Simulation summary

Crystal  Space group  Functional  Result
RuInPb  Imma  optB86b-vdW  DOS near EF (about ±0.4 eV) 0.715 states/eV per atom
Fe₃Co₃Ni₂  Fmmm  r2SCAN  DOS near EF (about ±0.4 eV) 0.727 states/eV per atom; near-EF spin polarization -68.51 %; largest atomic spin magnetic moment 3.039 μB